| Compound | Symmetry | Case | Method | Remark | Computed band gap Eg [eV] | experiment |
|---|---|---|---|---|---|---|
| Cr3C2 | Cmcm | +1% biaxial strain in the (001) plane | HSE06 | - | 0.00 | unstrained Cr3C2 (Pnma): band gap 0 eV (metallic, no gap) |
| Cd3SiO | Imma | - | r²SCAN | - | 0.00 | - |
| BiAlPt2ZrHf | I-4 | -2% uniaxial strain along [001] | HSE06 | - | 1.12 | - |
| AuCN | P6mm | - | r²SCAN | - | 1.87 | - |
| Ag5K7Sb4O16 | P2 | - | DD-RSH-CAM | - | 3.74 | - |
| Y3Ru2Zn4 | C2/m | - | r2SCAN+SOC | - | 0.00 | - |
| ordered Sn0.25Ge0.125Si0.625 | Amm2 | - | HSE06 | - | 0.80 | - |
| In3Ga4P3Sb4 | R3m | at 2 GPa | HSE06 | doubtful: the run may have ended in a false, metastable or unconverged electronic or spin state | 0.00 | - |